{"formula": "SrO", "sg": "Fm-3m", "case": "(111) surface, 17.9 Å slab, with a stepped cut in a cell of 7.30 × 7.30 Å at 60°", "xc": "r²SCAN", "remark": "may depend on the slab's thickness; may be a surface state", "lowest of the 2 distinct vacuum-referenced ionization energies [eV]": 2.77, "depth of the highest occupied level below the vacuum level, larger of 2 distinct values [eV]": 4.52}
{"formula": "Si0.5Ge0.5(100) dimer row with OH on Si and H on Ge in every dimer, alternating side to side", "case": "band of the Hf-O stretch of O bonded to Hf and Si (mixed with the Si-O stretch of O bonded to Hf and Si; motion of the slab's own bonds; one mode per cell) at the reacting site after the step O-H* + HfCl4 → O-HfCl3* + HCl, 1.2 nm² cell", "xc": "r2SCAN+rVV10", "remark": "one random arrangement of the alloy; the product may have lower forms", "mean bond length ⟨r⟩ of the stretching bonds [Å]": 1.883, "Cartesian force constant of the bonded pair projected onto the bond axis [eV/Å²]": 26.0, "participation of the named motion in the band [%]": 39}
{"formula": "amorphous In-Ga oxide (In:Ga = 3:1)", "case": "O atom (bonded to 2 In and 1 Ga; 2.98 Å from the defect) at an O vacancy holding one H (charge +1; as H on metal; the missing O was bonded to 3 In and 1 Ga; nearest metals In at 2.1 Å, In at 2.1 Å, Ga at 2.4 Å, In at 2.6 Å and In at 3.6 Å)", "xc": "r²SCAN", "remark": "such values missed their lab check; a learned potential made the glass", "NQCC C_Q for ¹⁷O [MHz]": 5.90, "asymmetry parameter of the nuclear quadrupole interaction": 0.12}
{"formula": "isolated Nb adatom at a close-packed step edge of Ag(100)", "xc": "GGA-PBEsol", "remark": "the same calculation in r2SCAN+rVV10 missed its lab check on barriers; the adatom is metastable, as it's lower once it enters or rearranges the surface", "diffusion barrier for hops on the terrace above the step [eV]": 0.723, "step-edge diffusion barrier (hopping along the step's foot) [eV]": 0.431, "step-descent barrier by hopping, from the upper step edge [eV]": 1.191, "Ehrlich-Schwoebel (ES) barrier, hopping mechanism, as descent saddle minus terrace saddle [eV]": 0.544, "downhill exchange barrier at the step, from the upper edge [eV]": 0.318, "saddle-point energy for step descent by exchange relative to the terrace-diffusion saddle point [eV]": -0.328}
{"formula": "bare Ti(0001)", "case": "ordered monolayer of the phosphonic acid C8H19O3P (R-PO(OH)2 → RPO3H* + ½ H2, R = octyl)", "xc": "r2SCAN+rVV10 on rev-vdW-DF2 geometries", "remark": "not checked against measurements; r2SCAN+rVV10's magnetism here may be an artefact; a small difference, which magnifies errors; at one density or more, without spin, though the layer may be magnetic; at one density or more, a packing with broken molecules is lower, so the layer may not last", "differential reaction energy per molecule from 3.85 to 4.49 molecules/nm² (negative = favorable) [eV]": -5.3}
{"formula": "the product complex of the gas-phase ligand exchange MoO2(C2H5)Cl + Zn(C2H5)2 → MoO2(C2H5)2 + Zn(C2H5)Cl", "case": "singlet", "xc": "r2SCAN-D4//ωB97X-D3(BJ) (ωB97X-V for some structures)", "remark": "not checked against measurements", "relative enthalpy ΔH at 298 K (isolated reactants taken as zero) [kJ mol⁻¹]": -102.1}
{"formula": "an N dangling bond (backed by two Si) with S in place of the N near the interface of nitrided SiO2 on Si0.75Ge0.25(110) strained to Si", "case": "0.2 Å into the Si0.75Ge0.25 from interface 2", "xc": "HSE", "remark": "one site in one model; the defect moves or rebonds away from this site; not checked against measurements", "passivation reaction energy (negative if exothermic) exchanging atoms with orthorhombic S8 and N2 molecules (Fermi level at mid-gap of Si0.75Ge0.25) [eV]": 0.05}
{"formula": "clean copper (100) surface", "case": "ordered monolayer of the sulfonic acid C10H5F17O3S (R-SO3H → RSO3* + ½ H2, R = 1H,1H,2H,2H-perfluorodecyl)", "xc": "r2SCAN+rVV10 on rev-vdW-DF2 geometries", "remark": "not checked against measurements; a small difference, which magnifies errors", "differential reaction energy per molecule from 2.25 to 2.63 molecules/nm² (negative = favorable) [eV]": -4.0, "differential reaction energy per molecule from 2.63 to 3.16 molecules/nm² (negative = favorable) [eV]": -2.4}